2H-WSSe in P6$_3$mc, no. 186, sheet, 1 layer thick; revTPSS (remark: doubtful); EA 3.31 eV
FeOCl (ferric oxychloride) in Pmmn, no. 59, sheet, 1 layer thick; rev-vdW-DF2; work function 6.58 eV
SrNbO$_3$ in P4/mbm, no. 127; DFT-LDA; calculated band gap 0.00 eV
GeSi2N4 in P21/m, Se substituting for N (site 3 of 4), 1 in 16; DFT (PBEsol); length of lattice vector a 7.645 Å; length of lattice vector b 2.963 Å; lattice parameter c 7.980 Å; doped-site bond distance d$_{avg}$, averaged over the 3 nearest neighbours 2.407 Å; ΔV$_{atom}$/V$_{atom}$ 1.773 %
Tl$_2$NiSnTe$_4$ in I$\bar{4}$2m, no. 121, (100) face, 4.2 Å thick film; PET-OMat-S (machine-learned potential); γ$_{surf}$ 0.12 J/m^2
As$_2$S$_3$ (diarsenic trisulfide) in P$\bar{1}$, no. 2, sheet, 2-layer stack; PBE+D3(BJ); conduction-band effective mass 1.36 m_e
Tl$_2$SnCl$_6$ (thallium hexachlorostannate) in Fm$\bar{3}$m, no. 225; DFT (PBEsol); ΔH$_f$ -1.05 eV per atom
ordered Ge$_{0.5}$Si$_{0.5}$O$_2$ in Cmmm, no. 65, (010) face, 6.1 Å thick film; PBE0@PBE; calculated band gap 5.15 eV
ordered InAs$_{0.8}$Sb$_{0.2}$ in Cm, no. 8, O$_{i}^{0}$ center, 30 atoms per supercell, pure elements as reference; r2SCAN+D3(BJ) (remark: doubtful: it includes the strain energy of another functional's geometry); formation energy E$_f$ -1.01 eV
Cu3Au-type TiZn$_3$; WC; near-Fermi-level density of states (DOS, window half-width ≈ 0.2 eV) 0.769 states/eV per atom; mean carrier speed at the Fermi energy 3.649 10⁵ m/s
Zn$_2$SeO in Cmmm, no. 65; DFT (PBE); ΔH$_f$ -0.96 eV per atom
ordered Hf$_{0.75}$Zr$_{0.25}$N in Imm2, no. 44, (100) face, 4.8 Å thick film; r2SCAN meta-GGA (remark: doubtful: it includes the strain energy of another functional's geometry); γ$_{surf}$ 2.63 J/m^2
ordered Mg$_2$CdPI$_{2.5}$Cl$_{0.5}$ in I4/mmm, no. 139; DFT (PBE); ΔH$_f$ -0.65 eV per atom
SbI3, sheet; r2SCAN meta-GGA; VBM depth below vacuum 6.37 eV
cubic aluminum arsenide, Cd$_{Al}$ center, substituted fraction x = 1/27; DFT (PBE) (remark: doubtful); net magnetic moment of the simulation cell (spin only) 0.211 Bohr magnetons; max. atomic spin moment m$_s$ 0.013 Bohr magnetons
SbAs (antimony arsenide) in R3m, no. 160, (11$\bar{2}$0) face, 10.1 Å thick film; DFT (PBE) (remark: doubtful: it includes the strain energy of another functional's geometry); γ$_{surf}$ 0.36 J/m^2